Computed values

Task: estimate the a mean-field microkinetic model on rev-vdW-DF2 (worse than guessing on published processes) result for thermal ALD of Ir on Ir(111) from Ir(C2H4)2Cp, then NH3, then H2 (doses: 10 Pa for 2 s then 100 Pa for 10 s then 100 Pa for 10 s, with 5 s purges) (remark: this model missed its lab check; the model has no sink for the precursor's carbon, so any that stays limits growth; no growth of Ir, with solid C favoured; that may be false, as this functional puts deposition too far uphill).
Answer: net Ir deposition per ALD cycle at 300 °C 0.077 atoms/nm²